intermetallic Sc$_{8}$Co$_{2}$Bi [C2/m]
functional: r²SCAN
first-neighbor distance r(Sc–Co): 2.54 Å
first-neighbor distance r(Sc–Bi): 3.13 Å

C$_{14}$H$_{22}$N$_{8}$O$_{12}$ [P$\bar{1}$]
functional: r²SCAN+rVV10
first-neighbor distance r(H–N): 1.05 Å
first-neighbor distance r(C–H): 1.08 Å
first-neighbor distance r(O–N): 1.23 Å
C–C nearest-neighbor distance: 1.38 Å

intermetallic VPd$_{5}$ [Amm2]
functional: r²SCAN
first-neighbor distance r(V–Pd): 2.64 Å
Pd–Pd nearest-neighbor distance: 2.70 Å

aluminum tin fluoride (AlSnF$_{5}$) [Immm]
functional: r²SCAN
first-neighbor distance r(Al–F): 1.77 Å
first-neighbor distance r(Sn–F): 2.31 Å

intermetallic V$_{4}$Fe$_{4}$Ir$_{5}$ [I4/m]
functional: r²SCAN
first-neighbor distance r(V–Ir): 2.56 Å
first-neighbor distance r(V–Fe): 2.57 Å

MgAg$_{2}$SbSe$_{4}$ [I$\bar{4}$]
functional: r²SCAN+rVV10
first-neighbor distance r(Mg–Se): 2.57 Å
first-neighbor distance r(Ag–Se): 2.63 Å
first-neighbor distance r(Sb–Se): 2.65 Å

Ga2ZrF6 [C2/m]
functional: r²SCAN+rVV10
first-neighbor distance r(Zr–F): 2.01 Å
first-neighbor distance r(Ga–F): 2.12 Å

intermetallic Sr$_{3}$Mg$_{2}$Zn$_{7}$ [R$\bar{3}$m]
functional: r²SCAN
Zn–Zn nearest-neighbor distance: 2.77 Å
first-neighbor distance r(Mg–Zn): 2.81 Å
first-neighbor distance r(Sr–Zn): 3.28 Å
first-neighbor distance r(Sr–Mg): 3.35 Å

CmAsO$_{3}$ [P2$_{1}$/m]
functional: r²SCAN
first-neighbor distance r(As–O): 1.76 Å
d$_{NN}$(Cm–O): 2.46 Å

CoPdSe4 [P2/m]
functional: r²SCAN+rVV10
first-neighbor distance r(Co–Se): 2.36 Å
first-neighbor distance r(Pd–Se): 2.49 Å

TlMnFeCl6 [P312]
functional: r²SCAN+U+rVV10
first-neighbor distance r(Fe–Cl): 2.40 Å
first-neighbor distance r(Mn–Cl): 2.52 Å
first-neighbor distance r(Tl–Cl): 3.13 Å

intermetallic Ti$_{2}$MnCo [P4/mmm]
functional: r²SCAN
first-neighbor distance r(Ti–Co): 2.56 Å
first-neighbor distance r(Ti–Mn): 2.56 Å